Calculated properties

amorphous In2O3, O atom (bonded to 3 In at 2.06 to 2.16 Å), defect-free, quenched sample 5 | LAK on r²SCAN geometries (remark: such values missed their lab check; a learned potential made the glass) | NQCC C_Q for ¹⁷O: 4.39 MHz
underdense amorphous InGaZnO4 of density 5.53 g/cm³, O atom (bonded to 2 In, 1 Ga and 1 Zn; 3.30 Å from the defect) at interstitial H (charge +1; as a hydroxyl; nearest metals In at 2.7 Å, In at 2.8 Å, In at 3.0 Å, Ga at 3.2 Å and Ga at 3.3 Å) | LAK on r²SCAN geometries (remark: such values missed their lab check; a learned potential made the glass; includes a lasting rearrangement of the glass; the sign means little, as η is near 1) | NQCC C_Q for ¹⁷O: 3.13 MHz
Si(110) with H termination away from the reaction site, reaction I* + H* → HI(g) (recombinative desorption) at two top atoms that face each other across a trough (Si-I and Ge-H), 1.25 nm² cell | rev-vdW-DF2//r²SCAN+rVV10 (remark: r2SCAN+rVV10 missed its lab check on barriers; no saddle was found) | activation energy: 2.79 eV
the reaction CH3CCH2* → CH2CCH2* + H* on Mo/Si-terminated tetragonal MoSi2(110) | optB88-vdW//rev-vdW-DF2 (remark: not checked against measurements) | ΔrE for separately adsorbed species: 0.00 eV
3C-SiC (F-43m), Au_Si, 3C polytype, charge -1, spin 1, about C3v symmetry, nucleus: Au with 4 C at 2.11 to 2.14 Å, part of the defect and with the most spin | PBEsol on HSE06 geometries (remark: transition-metal guests' couplings missed their lab check; the ground state is unsure; the orbital term is left out, and may be large) | isotropic hyperfine parameter a for ¹⁹⁷Au: -28.9 MHz | axial hyperfine constant b of the ¹⁹⁷Au nucleus (where A∥ = a + 2b): -8.88 MHz
hydrogen interstitial near the interface between orthorhombic Hf0.5Zr0.5O2(100) and amorphous Al2O3, 0.9 Å into the orthorhombic Hf0.5Zr0.5O2 from interface 2, bonded to 1 O at charge +1, bonded to 1 Al + 1 Hf + 1 Zr at charge -1 | TASK (remark: one site in one model; the same calculation in HSE06 missed its lab check) | thermodynamic transition level (+1/-1) with respect to the valence band maximum of orthorhombic Hf0.5Zr0.5O2: 2.97 eV
the reaction H2* + F* → HF* + H* on Ru(0001) precovered with 11.8 F per nm², 1.02 nm² cell | optB88-vdW//rev-vdW-DF2 (remark: not checked against measurements; an adsorbed state may be short-lived) | ΔrE for separately adsorbed species: -1.06 eV
ferroelectric orthorhombic HfO2, Sr_Hf–N_O center, charge 0, spin 1/2, on the O site with 3 Hf at a mean 2.10 Å, about C1 symmetry, nucleus: Hf with 7 O at 1.99 to 2.66 Å and 1 N at 2.17 Å, 2.17 Å from the atom with the most spin | DD-PBE0 on HSE06 geometries (remark: the electron may be partly the host's own) | net spin within the atom's Voronoi cell: -0.003 electrons
the gas-phase ligand exchange MoO2I2 + BCl3 → MoO2ClI + BCl2I | PBE0-D3(BJ)//ωB97X-D3(BJ) (remark: not checked against measurements) | ΔrH(298 K): 29.5 kJ mol⁻¹
amorphous In-Ga-Zn oxide (In:Ga:Zn = 1:3:2), O atom (bonded to 2 Ga and 2 Zn; 3.27 Å from the defect) at an O vacancy with one H 3.9 Å away (charge -1; as H on metal; the missing O was bonded to 2 Ga and 1 Zn; the metals nearest to the vacant site are Zn at 1.2 Å, Ga at 1.8 Å, Ga at 2.2 Å, Zn at 3.1 Å and Zn at 3.6 Å) | DFT-r2SCAN (remark: not checked against measurements; a learned potential made the glass; metals trap two of the electrons, and in HSE06 such forms are almost never as stable as charge +1; includes a lasting rearrangement of the glass; without the cell's charged background, about 0.2 eV higher per unit of positive charge; with the core hole its sign may differ) | initial-state oxygen 1s core-electron binding energy minus its mean value in the film without defects: 0.24 eV | O 1s binding energy shift in the initial-state approximation, relative to the same atom without the defect: -0.25 eV
AlCpI2 adsorbed on Al-terminated D023-ZrAl3(110) | rev-vdW-DF2 (remark: some starts fell apart, so it may be short-lived) | minimum adsorbate–surface Al–Zr distance: 2.80 Å | shortest Al(adsorbate)–Al(surface) bond length: 2.95 Å | minimum adsorbate–surface I–Al distance: 2.82 Å | intra-adsorbate Al–C bond length: 2.15 Å | max. C-C bond length (adsorbate): 1.45 Å | intra-adsorbate Al–I bond length: 2.83 Å
amorphous In-Ga-Zn-O (In:Ga:Zn = 2:1:3), In atom (bonded to 5 O at 2.07 to 2.25 Å), defect-free, quenched sample 5 | LAK on r²SCAN geometries (remark: such values missed their lab check, which had only other elements; a learned potential made the glass) | indium-115 quadrupolar coupling C_Q: 228 MHz
cubic ordered Ga0.875Al0.125As (F-43m), Gd_Al, an ordered alloy, with the pure elements as reservoirs | r²SCAN with HSE06 band edges (remark: the guest's 4f shell is frozen; not checked against measurements) | formation energy with the Fermi level at midgap: 0.12 eV | preferred defect charge q with the electron chemical potential at mid-gap: 0.00 e
a shorted capacitor of wurtzite Al0.67Sc0.33N (0001) between W(110) electrodes, 8 cation planes thick, ordered alloy with zigzag chains of the rarer cation, bcc W strained to fit the film, abrupt single-domain model, with 1 N added for each outermost cation at its top interface | PBEsol with a finer k-mesh on r²SCAN+rVV10 geometries (remark: not checked against measurements; an electrode reconstructed) | energy difference between polarization states (up minus down): -2.43 J/m2
Ta substituting for Ti at the (131) twin boundary in C54 TiSi2, 2.74 solute atoms per nm², with a the shortest axis and c the longest | r²SCAN + Landauer transport (remark: this method missed its lab check on pure metals' clean boundaries; the solute hardly binds there; the solute's site lies off the boundary plane; may not be converged) | increase in resistance-area product over the clean boundary: 0.11 fΩ m² | RA product: 2.06 fΩ m² | mean reflection coefficient for electrons: 56.2 % | Landauer conductance per unit area: 0.2732 ×10¹⁵ S/m²
wurtzite GaN (P63mc), As on N's site next to Li on Ga's site, charge +1, spin 1/2, about C1 symmetry, nucleus: Li with 3 N at 1.89 to 2.06 Å, 1 As at 2.32 Å and 3 Ga at 2.41 to 2.58 Å, part of the defect, 2.32 Å from the atom with the most spin | DFT-HSE06 (remark: a lower, rearranged state exists; the sign means little, as η is near 1) | CQ(⁷Li): 0.36 MHz | EFG asymmetry parameter η: 0.98